Compound & Symmetry & Case & Functional & Remark & Result & measured \\
\hline
Ba7Nb28O43 & P2/m & (111) surface & r2SCAN & - & specific surface energy 1.8 J/m² & - \\
BeMgF4 & Cmcm & - & PBEsol & - & G 37 GPa; Young's modulus of elasticity 90 GPa & - \\
Sc5Se6 & C2/m & - & r2SCAN & - & enthalpy of formation -1.9 eV per atom & - \\
CdY7F23 & Pm & - & r2SCAN & - & B_0 93 GPa & - \\
W3TiCs2O12 (01-12) & R3m & - & r2SCAN & - & specific surface energy 0.8 J/m² & - \\
RbScTe2O8 & P2/c & (010) surface & band alignment in G0W0 (on r2SCAN's bands) & - & ionisation potential of the most stable crystal face from one-shot GW 8.16 eV; electron affinity from one-shot GW 4.12 eV & - \\
LiCl·H2O & Pmma & - & HSE06 & - & calculated band gap 6.9 eV & - \\
Bi16O7SF32 & P1 & - & r2SCAN+rVV10 & - & volume 14 Å^3/atom & - \\
In2CaAs2 & R-3m & - & the study of doping limits (r2SCAN, against HSE06's band edges) & - & E_F − E_V at the p-type doping limit -1.22 eV; E_CBM − E_pin for n-type doping -0.31 eV & - \\
ZnCd3Ti4B7 & Cmcm & - & r2SCAN & - & elongation of the Wulff shape 1.04; flatness of the minimum-surface-energy crystal shape 2.94; Wulff area fraction of the main facet family 58 %; average surface energy γ_avg of the Wulff particle 1.32 J/m²; formation energy ΔE_f for a 5 nm crystallite -0.616 eV per atom; sphericity of the Wulff shape 0.75 & - \\
Os6Ta2Sc6SrBaSb2 & P4mm & - & r2SCAN & - & density 9.59 g/cc; decomposition energy ΔE_d (compound minus competing phases) 11 meV per atom; cohesive energy per atom 6.15 eV per atom; DOS(E_F) 0.39 per eV per atom & - \\
WBa2O2N2 & P21/c & - & HSE06 & - & calculated smallest direct gap 4.07 eV; calculated E_g (with SOC) 4.04 eV & - \\
Ag3Br4 (01-12) & R-3m & - & r2SCAN+rVV10 & perhaps lowered by a distortion & specific surface energy 0.3 J/m² & - \\
Mg7Ge9O24 & R3 & - & r2SCAN & - & G 88 GPa; Young's modulus of elasticity 228 GPa & - \\
Pd2NiY7 & Cmc21 & - & BEEF-vdW & - & density 5.54 g/cc; decomposition energy ΔE_d (compound minus competing phases) 13 meV per atom; DOS(E_F) 1.47 per eV per atom & - \\
Pb2BF7 & P-1 & - & r2SCAN+rVV10 & - & density 6.65 g/cc; decomposition energy ΔE_d (compound minus competing phases) -13 meV per atom; cohesive energy per atom 4.71 eV per atom & - \\
Au3Ti2C & P63/mmc & - & r2SCAN & - & enthalpy of formation -0.6 eV per atom & - \\
VLa3O6 & Cmc21 & - & HSE06 & - & volume 16 Å^3/atom & - \\
Be3CdHg2Te6 & C2 & - & r2SCAN+rVV10 & - & volume 28 Å^3/atom & - \\
CrFe3O6 & I-4m2 & - & r2SCAN+U & - & density 4.78 g/cc; decomposition energy ΔE_d (compound minus competing phases) 52 meV per atom & - \\
ordered Mg0.7Zn0.3O & Cmmm & - & HSE06 with spin-orbit coupling where it matters, at 300 K & - & conduction-band DOS effective mass from HSE06 0.31 m_0 & - \\
Na3GeTe3 & P21/c & - & r2SCAN+rVV10 & - & density 4.00 g/cc; decomposition energy ΔE_d (compound minus competing phases) 11 meV per atom; cohesive energy per atom 2.92 eV per atom & Na3GeTe3 (monoclinic): density = 3.91 g/cm³ (X-ray density) \\
GaCo3FeTi2Ge & R3m & neutral vacant Fe site & r2SCAN & - & vacancy-induced change in total magnetic moment 1.3 μ_B & - \\
CrB6O12 & R-3 & double counting: following, kelvin: 600 & r2SCAN+DMFT at 600 K, paramagnetic & - & E_g (DMFT, paramagnetic) 1.6 eV; maximum persistent local magnetic moment along one axis in the paramagnetic state (DMFT) 0.08 μ_B; largest single-axis instantaneous local moment from dynamical mean-field theory 1.70 μ_B & - \\
Na3LiW2Mo4Se8 & P-1 & (100) surface & r2SCAN & - & specific surface energy 0.4 J/m² & - \\
Mg2Li2Si3Te3Se6 & P1 & - & the study of doping limits (r2SCAN, against HSE06's band edges) & - & E_F − E_V at the p-type doping limit 1.27 eV; E_CBM − E_pin for n-type doping 1.18 eV; lower of the n-type and p-type doping limits 1.18 eV & - \\
Re25Ge4 & I-43m & (211) surface & r2SCAN & - & specific surface energy 2.9 J/m² & - \\
Sn3Zr2Y3 (0001) & P63/mcm & - & RPBE & on (0001), next to Zr & DFT-RPBE CH4 dissociation barrier starting from the gas-phase molecule 0.68 eV; RPBE transition-state energy for CH4 dissociation 0.68 eV & - \\
Y11NaC6 & P3m1 & - & r2SCAN & - & density 4.23 g/cc; decomposition energy ΔE_d (compound minus competing phases) 14 meV per atom; cohesive energy per atom 5.50 eV per atom; DOS(E_F) 0.39 per eV per atom & - \\
Ag2SrO2 & I41/amd & - & HSE06 & - & calculated band gap 2.7 eV & - \\
NbKTeO6 (001) & Ima2 & - & r2SCAN & - & specific surface energy 0.9 J/m² & - \\
HfZrO2Se2 & P21 & - & r2SCAN & - & calculated band gap 2.4 eV & - \\